Computed values

When monoclinic Cl4 Cs1 O1 Ta1 in C2, #5 is calculated with DFT-PBEsol (remark: doubtful), the electron effective mass is 1.73 electron masses.

When rhombohedral Mg1 O3 P1 in R$\bar{3}$, #148 is calculated with r2SCAN+D4, the electron effective mass is 0.87 electron masses.

We ran mBJ on orthorhombic calcium orthosilicate (Ca$_2$SiO$_4$) in Pbam, #55 and found that its electron effective mass is 0.72 electron masses.

We ran DFT-r2SCAN on monoclinic Ag1 Ga1 Mg1 Te3 in Cm, #8 and found that its electron effective mass is 0.13 electron masses.

When trigonal ordered Sn$_{0.75}$Ge$_{0.25}$S$_{1.5}$Se$_{0.5}$ in P3m1, #156 is calculated with r2SCAN+rVV10, the electron effective mass is 0.42 electron masses.

We ran TASK on trigonal Be1 Cd3 Se1 Te3 in P3m1, #156 and found that its electron effective mass is 0.18 electron masses.

When cubic ordered Rb$_{0.5}$K$_{0.5}$Cl in Fm$\bar{3}$m, #225 is calculated with DFT-PBEsol, the electron effective mass is 0.37 electron masses.

We ran DFT-r2SCAN on AgPbP in R3m and found that its electron effective mass is 0.08 electron masses.

We ran r2SCAN+D4 on monoclinic Bi1 La1 Na2 S2 Se2 in P2/m, #10 (remark: doubtful) and found that its electron effective mass is 0.40 electron masses.

We ran DFT-PBEsol on rhombohedral Ca1 O6 Sc2 Zr1 in R$\bar{3}$, #148 (remark: doubtful) and found that its electron effective mass is 1.62 electron masses.

When orthorhombic Ag2 Hg1 O4 Si1 in Pmn2$_1$, #31 is calculated with DFT-r2SCAN (remark: doubtful: the gap is so narrow that the bands may be inverted), the electron effective mass is 0.33 electron masses.

We ran GLLB-SC on monoclinic ordered CaZn$_2$STe$_{0.5}$Se$_{1.5}$ in C2, #5 and found that its electron effective mass is 0.20 electron masses.

When InGa3Al2N6 in Pmm2 is calculated with DFT-PBEsol, the electron effective mass is 0.19 electron masses.

When trigonal Cl6 Na1 Rb1 Te1 in P312, #149 is calculated with DFT-r2SCAN, the electron effective mass is 1.83 electron masses.

We ran LDA+U on trigonal Cd1 O6 Se1 Zr1 in P312, #149 and found that its electron effective mass is 0.35 electron masses.

When Mg2Zn5STe6 in R3m is calculated with HLE16, the electron effective mass is 0.30 electron masses.

When monoclinic ordered MgSiP$_{0.5}$Sb$_{0.5}$As in C2, #5 is calculated with DFT (LDA), the electron effective mass is 0.24 electron masses.

When Ruddlesden–Popper Cs$_3$Cd$_2$Cl$_7$ is calculated with DFT-PBEsol, the electron effective mass is 0.43 electron masses.

When MgHgZn2Te4 in I-4 is calculated with mTASK, the electron effective mass is 0.17 electron masses.

We ran DFT-PBEsol on triclinic Lu2 Nb2 O5 S3 in P1, #1 and found that its electron effective mass is 1.39 electron masses.

When trigonal Cd1 K1 Li1 S2 in P3m1, #156 is calculated with DFT (LDA), the electron effective mass is 0.21 electron masses.

When tetragonal Ag2 S2 Sr1 in I4/mmm, #139 is calculated with MN15-L, the electron effective mass is 0.23 electron masses.

When hexagonal Cs1 Se4 Tl1 Y2 in P$\bar{6}$m2, #187 is calculated with DFT-PBEsol, the electron effective mass is 0.63 electron masses.

We ran r2SCAN+rVV10 on trigonal Al6 As1 P2 Sb3 in P3m1, #156 and found that its electron effective mass is 0.37 electron masses.

We ran mTASK on tetragonal Al2 In1 N1 P2 in I$\bar{4}$m2, #119 and found that its electron effective mass is 0.16 electron masses.

When trigonal Cu3 In2 O6 Sc1 in P$\bar{3}$m1, #164 is calculated with DFT-r2SCAN, the electron effective mass is 0.54 electron masses.

When tetragonal Ag1 Br1 Cs2 in P4/mmm, #123 is calculated with MGGAC, the electron effective mass is 0.52 electron masses.

We ran GLLB-SC on tetragonal ordered SrS$_{0.25}$Se$_{0.75}$ in P4/mmm, #123 (remark: doubtful) and found that its electron effective mass is 0.43 electron masses.

When orthorhombic Ga2 In2 Lu1 N5 in Imm2, #44 is calculated with DFT-PBEsol, the electron effective mass is 0.11 electron masses.

We ran DFT (LDA) on monoclinic ordered Mg$_{0.4}$Zn$_{0.6}$Se$_{0.6}$Te$_{0.2}$S$_{0.2}$ in Cm, #8 and found that its electron effective mass is 0.12 electron masses.

When tetragonal scandium orthotantalate (ScTaO$_4$) in I$\bar{4}$m2, #119 is calculated with DFT-PBEsol, the electron effective mass is 0.47 electron masses.

When tetragonal Ca1 In2 Te4 in I4/m, #87 is calculated with DFT-r2SCAN, the electron effective mass is 0.31 electron masses.